Calculations on tricarbonyl(cycloheptatriene)molybdenum adsorbed on OH-covered wurtzite CoO(0001) (5.7 bridging OH/nm²) as a model for the native oxide on Co (1.40 nm² cell) with transition-state theory on HSE06-D3(BJ)//r2SCAN+rVV10 (remark: not checked against measurements; includes a rearrangement of the surface; the adsorbed molecule has a nearly broken bond) yield an Arrhenius E_des for intact molecular desorption at 250 °C of 1.17 eV, a log10[k_des,mol (s⁻¹)] at 150 °C of 3.7, a log10[k_des,mol (s⁻¹)] at 250 °C of 6.3, a log10[k_des,mol (s⁻¹)] at 350 °C of 8.1 and a log10[k_des,mol (s⁻¹)] at 450 °C of 9.4.

Calculations on the reaction O-H* + HfCpCl3 → O-Hf(C5H5)Cl2* + HCl (HfCpCl3 = trichloro(cyclopentadienyl)hafnium) at a full inhibitor layer of (dimethylamino)trimethylsilane (bound by SiMe3(NMe2) + H* → SiC3H9* + C2H7N; 2.5 per nm²) on a-HfO2 (6.7 OH/nm²) (1.19 nm² cell, gas at 10 Pa) with transition-state theory on rev-vdW-DF2//r2SCAN+rVV10 (remark: not checked against measurements; from a constrained structure, not a true saddle; one patch of a glass that a learned potential made; with estimated vibrations) yield an Arrhenius activation energy of the reaction from the adsorbed state at 250 °C of 1.55 eV and a log10 of the reactive sticking probability at 250 °C of -16.6.

With transition-state theory on optB88-vdW//r2SCAN+rVV10, we obtain for the reaction Ru(dmpd)* + H2 → RuH* + Hdmpd on amorphous Si3N4 with 4.3 NH2 and 4.3 NH per nm², carrying the product of N-H* + Ru(dmpd)2 → N-Ru(dmpd)* + Hdmpd (1.16 nm² cell, gas at 10 Pa) (remark: not checked against measurements; a spin crossing wasn't calculated; its edge-sharing tetrahedra may be unusually reactive; one patch of a glass that a learned potential made; the precursor's own reaction is doubtful; the saddle covers only part of the step; the slab has a lower form) an Arrhenius activation energy of the reaction from the adsorbed state at 250 °C of 0.57 eV, a log10 of the first-order rate constant for reaction of the adsorbed species, in s⁻¹, at 250 °C of 8.1, a log10 of the reverse rate constant in s⁻¹ at 250 °C of 11.6 and a base-10 logarithm of the per-site forward rate in s⁻¹ at 250 °C, assuming no reverse reaction of -2.7.

Calculations on (1,3-cyclohexadiene)(p-cymene)ruthenium adsorbed on a full inhibitor layer of butanethiol (bound by BuSH → C4H9S* + ½ H2; 5.6 per nm²), less one molecule per cell, on bare TiN(100) (1.78 nm² cell) with r2SCAN+rVV10 (remark: the reference layer relaxed to a lower form) yield a shortest H···H distance between the molecule and an inhibitor of 2.18 angstrom, a vertical distance of the precursor's Ru above the undisturbed layer's highest heavy atom of 2.8 angstrom and a net Bader charge on the adsorbed molecule of 0.01 e.